Calculated properties

LaAlNb2O8 in Cm by MACE-MPA-0 (machine-learned potential) (remark: doubtful: it relaxed to a cell whose proportions differ from the given one's by over 8%) -> mean atomic volume 14.9 Å³/atom
GaInTe2, freestanding sheet by rSCAN -> electron effective mass m* 0.30 mₑ
NiCo3Ge4 in R3, -1.6% biaxial strain parallel to (0001) by r2SCAN meta-GGA (remark: doubtful: the k-mesh, or the interpolation on it, may be too coarse) -> DOS near EF (about ±0.2 eV) 0.419 states/eV per atom
VCuOTe in P4/nmm, -0.5% biaxial strain parallel to (001) by DFT (PBE) -> magnetic moment 0.52 μB/atom